DFT results

| crystal | space group | system | functional | remark | result |
|---|---|---|---|---|---|
| ZrC | Fm-3m | B trapped at a vacancy of Zr, B next to 4 C, host C displaced off the lattice sites, including the vacancy's formation, B taken from B2H6 with release of H2, removed Zr referred to the pure element | r²SCAN | not checked against measurements | heat of solution without zero-point correction 6.72 eV; zero-point-corrected energy of solution ΔE_sol 6.37 eV |
| ordered Mg0.75Cd0.25Te | P-43m, #215 | N interstitial, an ordered alloy | DD-RSH-CAM | a lower state may be missing; spin-orbit coupling matters here, and is left out; this method missed its lab check | transition level ε(2+/+) measured from the VBM 0.43 eV; transition level ε(2+/+) measured down from the CBM 2.92 eV; transition level ε(+/0) measured from the VBM 0.85 eV; donor ionization energy (+/0) 2.51 eV; acceptor ionization energy (0/−) 1.84 eV; transition level ε(0/−) measured down from the CBM 1.51 eV |
| the reaction CHCC* → CCC* + H* on Al/Cu-terminated η2-CuAl(001) (axes b < c < a) | - | - | optB88-vdW//rev-vdW-DF2 | the same calculation in rev-vdW-DF2 missed its lab check | ETS − EIS, with the adsorbed reactant as initial state 2.23 eV |
| amorphous In-Ga-Zn oxide (In:Ga:Zn = 2:1:2) | - | hydroxyl's O at interstitial H (charge -1; with two electrons trapped on metals) | HSE06 on r2SCAN geometries | such values missed their lab check; a learned potential made the glass; most sites may ionize in a larger cell; some sites aren't minima in HSE06; most sites include a lasting rearrangement of the glass; most sites are probably less stable than at charge +1 | average absolute ¹⁷O quadrupole coupling constant C_Q for 30 sites 5.39 MHz; unsigned ¹⁷O QCC (C_Q), min. over 30 sites 3.22 MHz; max abs(C_Q) of ¹⁷O over 30 sites 7.17 MHz; SD (1σ) of abs(C_Q) for ¹⁷O over 30 sites 1.07 MHz; average absolute quadrupolar coupling constant C_Q of O-17, 3 sites bonded to 2 In 6.29 MHz; average absolute ¹⁷O quadrupole coupling constant C_Q for the 3 sites where O is bonded to 2 In and 1 Ga 4.34 MHz |
| Mg on Ru's site in amorphous Ru50Zr50 | - | mean over sites | r²SCAN | a learned potential made the glass | QB(Mg) 1.43 e; volume assigned to magnesium by Bader partitioning of the charge density 6.3 Å³; magnetic moment of Mg 0 μB; first-neighbour distance of the Mg atom 2.69 angstrom |
| theta-Al2O3 | C2/m | vacancy of O next to a vacancy of O, charge -1, spin 1/2, on the O site with 3 Al at a mean 1.83 Å and the O site with 3 Al at a mean 1.79 Å, about C1 symmetry, nucleus: Al with 3 O at 1.81 to 1.91 Å, 2.93 Å from the atom with the most spin | DD-PBE0 on HSE06 geometries | the isotropic part lacks core polarization | ²⁷Al Fermi contact coupling A_iso 26.3 MHz; ²⁷Al dipolar hyperfine coupling b (A∥ = a_iso + 2b) 16.6 MHz |
| a-In–Ga–Zn–O with cation ratio In:Ga:Zn = 1:1:2 | - | O atom (bonded to 2 Ga and 1 Zn; 2.83 Å from the defect) at interstitial H (charge -1; as H on metal; nearest metals Zn at 1.6 Å, Zn at 1.9 Å, Ga at 2.5 Å, Zn at 2.6 Å and Ga at 3.0 Å) | r²SCAN | such values missed their lab check; a learned potential made the glass; usually not the lowest form at this charge | ¹⁷O quadrupole coupling constant (C_Q) 4.17 MHz; EFG tensor asymmetry 0.49 |
| bulk solid MgF2 | P42/mnm | etch reaction MgF2(s) + 2 Htfac(g) → Mg(tfac)2(g) + 2 HF(g) (tfac = trifluoroacetylacetonate) | r2SCAN+rVV10 | - | energy change of the overall reaction per etched atom 2.68 eV |
| initially clean Al(110) with 6.7 Br atoms added per nm² | - | recoil ejection of Al from the surface, kick along the outward normal to the Al atom, which has 7 Al-Al and 2 Al-Br bonds to the surface and lies 2.24 Å below the highest atom, 0.90 nm² cell at 0 K, one trajectory after a recoil of 9.541 eV | r2SCAN molecular dynamics | - | AlBr2 exit angle relative to the normal as it clears the surface 2 degrees; parallel kinetic energy E∥ of AlBr2 on clearing the surface 0.00 eV; rovibrational kinetic energy of AlBr2 as it clears the surface 2.81 eV; total kinetic energy of the slab atoms at the moment the AlBr2 comes clear 1.21 eV; maximum atomic displacement in the slab as the AlBr2 clears the surface 0.32 angstrom |
| Zn-Si co-doped wurtzite AlN with 16.7% Zn and 16.7% Si on the cation sites | - | (0001) film at 0% biaxial strain, one quasi-random Al32Zn8Si8N48 cell, lowest unconstrained path found for polarization reversal in 48 formula units | HSE06 on r2SCAN+rVV10 geometries | not checked against measurements | switching barrier Eb 90.6 meV per formula unit |
| CH3OH* dissociation to CH3O* + H* on PF3/Ir(111) with 2.9 PF3 species/nm² | - | 1.03 nm² cell | rev-vdW-DF2 | this method missed its lab check on clean surfaces' barriers | ETS − EIS, with the adsorbed reactant as initial state 0.80 eV; activation energy of the reverse reaction from the separately adsorbed products 0.58 eV; transition-state destabilization relative to the clean surface, both energies referenced to the gas (positive = less stable) 0.05 eV |
| bare W(110) | - | surface W atom (bonded to H and 10 W, and to C of the adsorbate; level with the adsorbate-free surface's top heavy atom; one of 5 alike) beside the adsorbed product of the step AlMe* → Al* + Me* (earlier: AlMe3 monomer dissociates at its bond to Me, then the fragment gives Me to the face), coverage 0.88 per nm² | PBEsol ΔSCF on r2SCAN+rVV10 geometries | its lab check passed, but had no case like this; the product may have lower forms | W 4f7/2 core-level binding energy relative to EF (calibrated against one experimental peak) 31.24 eV; ΔBE(W 4f7/2) vs. the substrate peak -0.15 eV |
| B1 lead selenide | - | As-for-Pb substitution, with the pure elements as reservoirs | HSE | not checked against measurements | defect formation energy with EF halfway between the VBM and CBM 1.60 eV; ground-state defect charge for EF − EV = Eg/2 1 e; formation energy in the +1 charge state with the Fermi level at the valence band maximum 1.24 eV |
| TiSi2 (titanium disilicide) | Cmcm, #63 | P_i migration, at rest P takes a site of Si and pushes that atom out, in the slowest direction, along [010] | PBEsol + harmonic transition-state theory on rescaled r2SCAN geometries and vibrations | not checked against measurements; the lowest interstitial has a host atom off its site, which may take a high barrier to reach; in the undisturbed crystal it would dissolve less, bind to vacancies more strongly and perhaps move faster; one saddle of the network is mostly a move of host atoms, with an assumed prefactor; a lower path may have been missed; most of the impurity would be trapped at vacancies, so a measured diffusivity would be lower; reaching this path from the most stable site may cost more | base-10 logarithm of the diffusivity D (m²/s) at 100 °C -25.2; base-10 logarithm of the diffusivity D (m²/s) at 400 °C -17.0; base-10 logarithm of the diffusivity D (m²/s) at 800 °C -13.2; Arrhenius activation energy Ea of diffusion at 400 °C 1.35 eV; base-10 logarithm of the Arrhenius prefactor for diffusion in m²/s at 400 °C -6.9 |
| surface reaction *HCl → *Cl + *H on the Mo(321) surface already carrying 7.2 chlorine atoms per nm² | - | 1.11 nm² cell | harmonic transition-state theory on RPBE//rev-vdW-DF2 | the saddle has no imaginary mode on a rigid slab; the saddle is mainly another motion than the bond's breaking | log10 of the reverse rate constant in s⁻¹ at 300 °C, per site at unit coverages -0.4 |
| hydroxylated monoclinic ZrO2(-111), with 4.5 bridging OH per nm² | - | O atom (bonded to C; accepting an H bond from O) of intact adsorbed RuCpEt(CO)2, coverage 0.75 per nm² | HSE06 ΔSCF on r2SCAN+rVV10 geometries | its lab check passed, but had no case like this | O 1s BE (vs. E_vac of the adsorbate-free surface, one-point calibration to experiment) 538.55 eV; ΔBE(O 1s) vs. the substrate peak 3.92 eV |